tetragonal Co4NiSi10 [I4/m, No. 87]
functional: PBEsol
enthalpy of formation: -0.6 eV/atom

tetragonal CuFeOTe [P4/nmm, No. 129]
functional: rev-vdW-DF2
enthalpy of formation: -0.4 eV/atom

monoclinic Mg2HgIn2Pb [Pm, No. 6]
functional: LDA
enthalpy of formation: -0.1 eV/atom

Ba2ZrHfO6 [P4/mmm]
functional: revTPSS
remark: doubtful: it includes the strain energy of another functional's geometry
enthalpy of formation: -3.4 eV/atom

KSnSb [P63mc]
functional: PBEsol
enthalpy of formation: -0.3 eV/atom

Mn7Co [Cmmm]
functional: MACE-MPA-0 (machine-learned potential)
enthalpy of formation: 0.0 eV/atom

trigonal SnMoSSe3 [P3m1, No. 156]
functional: PBE
remark: doubtful: it includes the strain energy of another functional's geometry
enthalpy of formation: -0.2 eV/atom

Pb3Cd2S3Se2 [R3m]
functional: PBE
enthalpy of formation: -0.5 eV/atom

trigonal Mg2Zn4S3Se3 [P3m1, No. 156]
functional: r2SCAN
enthalpy of formation: -1.1 eV/atom

orthorhombic Ag3Cd3Sn2 [Pmm2, No. 25]
functional: r2SCAN+rVV10
remark: doubtful: it includes the strain energy of another functional's geometry
enthalpy of formation: 0.1 eV/atom

SnSi4C5 [R3m]
functional: PET-MAD-S 1.6 (machine-learned potential)
enthalpy of formation: 0.0 eV/atom

monoclinic AuFeO2 [C2/m, No. 12]
functional: LDA
remark: doubtful: it includes the strain energy of another functional's geometry
enthalpy of formation: -1.0 eV/atom

Sn2Ge6Se5Te3 [Pm]
functional: LDA
remark: doubtful: it includes the strain energy of another functional's geometry
enthalpy of formation: -0.1 eV/atom

orthorhombic HfZrSn2O8 [Pmmm, No. 47]
functional: MACE-MPA-0 (machine-learned potential)
enthalpy of formation: -2.7 eV/atom

hexagonal GeSe [P63/mmc, No. 194]
functional: PET-OMAD-S (machine-learned potential)
remark: doubtful: it includes the strain energy of another functional's geometry
enthalpy of formation: -0.2 eV/atom
experimental value: GeSe (Pnma): formation enthalpy = -50.3 kJ/mol (298.15 K, fluorine combustion calorimetry)

trigonal SnMoS3Se [P3m1, No. 156]
functional: rev-vdW-DF2
enthalpy of formation: -0.4 eV/atom